DFT results

RPBE gives the H-doped Σ9 (221)[1$\bar{1}$0] symmetric tilt grain boundary in fcc Rh (1.15 solutes per nm² of boundary) (remark: the same calculation in r2SCAN missed its lab check) a segregation energy at the most favorable segregation site, referenced to the lowest-energy bulk Rh site (negative means segregation is favorable) of -0.27 eV.